Simulation summary

We ran r2SCAN+D3(BJ) on a (0001) slab of LiHg3 [P63/mmc] (9.6 Å film) (remark: doubtful) and found that its electronic DOS in a window of about ±0.2 eV centered on the Fermi energy is 0.380 states/eV per atom.
We ran r2SCAN+rVV10 on PtNiGe2 [Pmn21] and found that its electronic DOS in a window of about ±0.2 eV centered on the Fermi energy is 0.318 states/eV per atom.
We ran GGA-PBE on a (1 1 0) slab of B2 ruthenium aluminide [Pm-3m] (6.3 Å film) and found that its electronic DOS in a window of about ±0.2 eV centered on the Fermi energy is 0.964 states/eV per atom.
When a (1 1 1) slab of CaF2-type platinum dialuminide (10.2 Å film) is calculated with GGA-PBE, the electronic DOS in a window of about ±0.2 eV centered on the Fermi energy is 0.385 states/eV per atom.